Simulation summary

r2SCAN+rVV10 run on P63/mmc La(0001) covered by Cmcm NiB(111) finished: work of separation = 3.10 J/m², minimum atom–atom distance between film and substrate = 2.74 angstrom, ΔΦ (NiB relative to La) = 1.94 eV
r2SCAN+rVV10 run on R-3m Sb2Te3(0001) covered by P2/c YTaO4(010) finished: work of separation = 0.339 J/m², minimum atom–atom distance between film and substrate = 3.18 angstrom, interface dipole barrier = 0.262 eV
r2SCAN+rVV10 run on Im-3m W(110) on P42/mnm SnO2(110) (remark: this method failed a lab check: work of separation) finished: work of separation = 2.43 J/m²
r2SCAN+rVV10 run on I4/mmm Ca4P2O(001) covered by Pm-3m SrMg(110) (remark: this method failed a lab check: work of separation) finished: work of separation = 0.698 J/m²
r2SCAN+rVV10 run on R3m MoS2(0001) covered by R-3m Sr3P2O8(0001) finished: work of separation = 0.363 J/m², minimum atom–atom distance between film and substrate = 3.34 angstrom, interface dipole barrier = -0.458 eV
r2SCAN+rVV10 run on R-3m Ba3V2O8(0001) on P63mc GaN(11-20) finished: work of separation = 0.678 J/m², minimum atom–atom distance between film and substrate = 2.01 angstrom, interface dipole barrier = -3.20 eV
r2SCAN+rVV10 run on Cmc21 Rb2S3(100) covered by Fm-3m LiBr(110), fit 3 finished: work of separation = 0.410 J/m², minimum atom–atom distance between film and substrate = 2.45 angstrom, interface dipole barrier = 0.347 eV
r2SCAN+rVV10 run on Fm-3m SnF3(100) covered by Fd-3m PrMg2(100) (remark: this method failed a lab check: work of separation) finished: work of separation = 5.65 J/m²
r2SCAN+rVV10 run on P42/mnm SnO2(100) covered by R-3m KLaO2(10-11), fit 2 finished: work of separation = 0.421 J/m², minimum atom–atom distance between film and substrate = 2.60 angstrom, interface dipole barrier = -2.32 eV
r2SCAN+rVV10 run on P21/c Ba2TiO4(010) covered by I41/amd TbVO4(110) finished: work of separation = 0.899 J/m², minimum atom–atom distance between film and substrate = 2.14 angstrom, interface dipole barrier = 1.50 eV
r2SCAN+rVV10 run on Fm-3m MgO(100) covered by P42/mnm TaO2(100) (remark: this method failed a lab check: work of separation) finished: work of separation = 1.43 J/m²
r2SCAN+rVV10 run on Pa-3 SrN2O6(110) on I-42d CuInS2(110) finished: work of separation = 0.382 J/m², minimum atom–atom distance between film and substrate = 2.32 angstrom, interface dipole barrier = -0.564 eV
r2SCAN+rVV10 run on Pnma MgB4(101) covered by R-3m TlBiTe2(10-14) finished: work of separation = 1.74 J/m², minimum atom–atom distance between film and substrate = 2.29 angstrom, interface dipole barrier = 0.752 eV
r2SCAN+rVV10 run on P-1 HfZrO4(001) [baddeleyite (001)] covered by Pbcn Rh2O3(100) finished: work of separation = 2.75 J/m², minimum atom–atom distance between film and substrate = 1.98 angstrom, interface dipole barrier = -0.247 eV
r2SCAN+rVV10 run on Ag(111)–X2 oxyorthosilicate-structured Y2SiO5(001) interface (remark: this method failed a lab check: a work of adhesion's change between two substrates) finished: work of separation = 0.730 J/m², adhesion work (no more than twice the surface energy of the metal) = 0.728 J/m², Young's contact angle = 114 °
r2SCAN+rVV10 run on I41/a BaMoO4(101) on P63mc CdSe(10-10) finished: work of separation = 0.467 J/m², minimum atom–atom distance between film and substrate = 2.28 angstrom, interface dipole barrier = -1.56 eV